Task: estimate the PBE+D3 result for a neutral Se vacancy (next to 3 Cd and 1 Zn) in ZnCd2Se2Te (space group P3m1) (24-atom cell, from the pure elements) (remark: doubtful: it includes the strain energy of another functional's geometry).
Answer: defect formation energy 2.9 eV

Task: estimate the PBE+D3(BJ) result for a neutral Cl-on-I antisite defect (site 2 of 3) in Ag4ClI3 (space group P3m1) (32-atom cell, μ_i = μ_i(pure element)) (remark: doubtful: a reported test of magnetic order or of stability may not show what is said of it).
Answer: defect formation energy -0.2 eV

Q: What does rev-vdW-DF2 give for a neutral Zr vacancy in ZrN (space group P63/mmc) (under +1.5% of biaxial strain in the (0001) plane, 36-atom cell, Zr-rich) (remark: doubtful: it includes the strain energy of another functional's geometry)?
A: The defect formation energy is 4.7 eV.

Task: estimate the r2SCAN+rVV10 result for a neutral K vacancy (site 1 of 2) in K2O6BrCl (space group R3m) (70-atom cell, from the pure elements) (remark: doubtful: it includes the strain energy of another functional's geometry).
Answer: defect formation energy 5.8 eV

Task: estimate the PET-MAD-S 1.6 (machine-learned potential) result for the neutral Pt vacancy in ThPt2Si2 (space group Immm) ((100) biaxial strain ε = -1.2%, 25-atom cell, relative to the pure elements).
Answer: defect formation energy 1.4 eV

Task: estimate the r2SCAN+D3(BJ)-ATM result for a neutral Zr-on-Ti antisite defect (site 1 of 3) in ZrTi5N6 (space group C2/m) (24-atom cell, μ_i = μ_i(pure element)) (remark: doubtful: it includes the strain energy of another functional's geometry).
Answer: defect formation energy 0.2 eV

Q: What does LDA give for a neutral Re-on-Mo antisite defect in MoReS4 (space group Pmma) (24-atom cell, μ_i = μ_i(pure element)) (remark: doubtful: it includes the strain energy of another functional's geometry)?
A: The defect formation energy is 1.7 eV.

Q: What does r2SCAN give for the neutral Ge vacancy (next to 4 Ge) in Si3Ge5 (space group P-43m) (32-site supercell, μ_Si at the Si-rich limit)?
A: The defect formation energy is 3.2 eV.

Task: estimate the PBE result for a neutral W-on-Nb antisite in NbW2 (space group I4/mmm) (under -1.6% of biaxial strain in the (001) plane, 27-atom cell, Nb-rich).
Answer: defect formation energy 0.1 eV

Q: What does PET-OMat-S (machine-learned potential) give for the neutral Zn vacancy (site 3 of 3) in MgZn3O4 (space group R3m) (32-atom cell, μ_i = μ_i(pure element))?
A: The defect formation energy is 5.4 eV.

Q: What does PBEsol give for a neutral Rb vacancy in rock-salt RbH (space group Fm-3m) (32-atom cell, H-rich)?
A: The defect formation energy is 2.5 eV.

Q: What does vdW-DF-cx give for the neutral Si vacancy in TiSi2O6 (space group C222) (36-atom cell, μ_i = μ_i(pure element)) (remark: doubtful: it includes the strain energy of another functional's geometry)?
A: The defect formation energy is 13.1 eV.

Task: estimate the PET-OMat-S (machine-learned potential) result for the neutral Se vacancy (site 2 of 3) in a sheet of GaSe (36-site supercell, μ_Ga at the Ga-rich limit).
Answer: defect formation energy 1.4 eV

Task: estimate the r2SCAN+D3(BJ)-ATM result for the neutral Hg vacancy (site 3 of 6) in Hg6Se5Te (space group P3m1) (36-atom cell, μ_i = μ_i(pure element)) (remark: doubtful: it includes the strain energy of another functional's geometry).
Answer: defect formation energy 2.1 eV

Task: estimate the r2SCAN result for the neutral C vacancy (next to 3 Mo and 3 W) in W2MoC3 (space group P-6m2) (24-atom cell, μ_i = μ_i(pure element)).
Answer: defect formation energy 2.8 eV

Q: What does WC give for the neutral Li vacancy in Li2S (space group I4/mmm) (-1% biaxial (001) strain, 48-atom supercell, S-rich conditions) (remark: doubtful: it includes the strain energy of another functional's geometry)?
A: The defect formation energy is 1.3 eV.

Task: estimate the LDA result for the neutral Ge vacancy (site 1 of 3) in Ge3Si3N8 (space group Pm) (28-atom cell, μ_i = μ_i(pure element)) (remark: doubtful: it includes the strain energy of another functional's geometry).
Answer: defect formation energy 9.2 eV

Task: estimate the revTPSS result for the neutral Ge vacancy (site 7 of 7) in Ge7C (space group P3m1) (32-site supercell, μ_C at the C-rich limit) (remark: doubtful: it includes the strain energy of another functional's geometry).
Answer: defect formation energy 1.7 eV

Task: estimate the PBE result for a neutral La interstitial in hexagonal La2O3 (space group P-3m1) (30-atom cell, O-rich).
Answer: defect formation energy 13.6 eV

Q: What does PBEsol give for a neutral Si-on-C antisite defect in Ge4SiC (space group P3m1) (24-atom cell, μ_i = μ_i(pure element)) (remark: doubtful: it includes the strain energy of another functional's geometry)?
A: The defect formation energy is -2.3 eV.

Q: What does RPBE give for a neutral Te vacancy in Ge2STe (space group Cm) (36-atom cell, from the pure elements) (remark: doubtful: it includes the strain energy of another functional's geometry)?
A: The defect formation energy is 1.7 eV.

Q: What does PBE give for the neutral P vacancy (next to 3 Ru and 6 Sc) in ScRuP (space group P-62m) (27-atom cell, μ_i = μ_i(pure element))?
A: The defect formation energy is 4.5 eV.

Q: What does LAK give for neutral interstitial Al in D019 YAl3 (24-site supercell, μ_Al at the Al-rich limit) (remark: doubtful: it includes the strain energy of another functional's geometry)?
A: The defect formation energy is 4.2 eV.

Task: estimate the WC result for the neutral N vacancy (next to 1 Ge and 3 Si) in SnGeSi4N8 (space group R3m) (28-atom cell, μ_i = μ_i(pure element)) (remark: doubtful: it includes the strain energy of another functional's geometry).
Answer: defect formation energy 3.7 eV

Task: estimate the PBEsol result for the neutral Ga vacancy in Al2GaAs3 (space group Cc) (36-atom cell, μ_i = μ_i(pure element)).
Answer: defect formation energy 3.7 eV

Task: estimate the PBEsol result for a neutral Ga vacancy (site 2 of 2) in defect chalcopyrite ZnGa2S4 (space group I-4) (35-atom cell, from the pure elements).
Answer: defect formation energy 5.5 eV

Task: estimate the PBEsol result for the neutral Ge vacancy (site 5 of 5) in Ge5Si7 (space group P1) (24-site supercell, μ_Ge at the Ge-rich limit) (remark: doubtful).
Answer: defect formation energy 2.9 eV

Task: estimate the PBE+D3(BJ) result for a neutral O interstitial in Lu2Si2O7 (space group C2/m) (33-atom cell, from the pure elements) (remark: doubtful: it includes the strain energy of another functional's geometry).
Answer: defect formation energy 1.6 eV

Q: What does revPBE give for a neutral N interstitial in Hf3Zr2N5 (space group C2/m) (30-atom cell, from the pure elements) (remark: doubtful: it includes the strain energy of another functional's geometry)?
A: The defect formation energy is 3.4 eV.

Task: estimate the PBE result for a neutral Te vacancy (next to 1 Sn and 2 Zr) in a sheet of ZrSnTe4 (36-atom cell, from the pure elements).
Answer: defect formation energy 0.4 eV

Task: estimate the MACE-MPA-0 (machine-learned potential) result for the neutral O vacancy in B1 CdO (32-site supercell, μ_Cd at the Cd-rich limit).
Answer: defect formation energy 0.9 eV

Task: estimate the SevenNet-0 (machine-learned potential) result for the neutral S vacancy (site 3 of 5) in WMo3S5Se3 (space group Pm) (24-atom cell, μ_i = μ_i(pure element)) (remark: doubtful: it includes the strain energy of another functional's geometry).
Answer: defect formation energy 2.6 eV